Simulation summary

Co₄GaY₄ (#12), (001) surface plane, YCo termination above Y
functional: DFT (r2SCAN)
average surface stress (f_xx + f_yy)/2 (positive in tension): 1.3 N/m